Calculated properties

Within PBE, Sr2MnGa3As4 [P2/m] is found to have a formation energy from the elements of -0.53 eV/atom.
Within LDA, Bi7As3 [Cm] (-1% biaxial strain in the (010) plane) (remark: doubtful) is found to have a density of states within about 0.2 eV of the Fermi energy of 0.144 states/eV per atom.
Within rigid-ion Morse (force field), Ba2TiSnO6 [P4/mmm] (+2.4% uniaxial strain along [001]) is found to have a strain energy of 4.039 meV per atom and a uniaxial stress (+ tensile, − compressive) of 3.905 GPa.
Within PET-OMat-S (machine-learned potential), Mg3CuO4 [Pm-3m] (+0.5% biaxial strain in the (001) plane) is found to have a cell volume per atom of 9.6 Å³ per atom.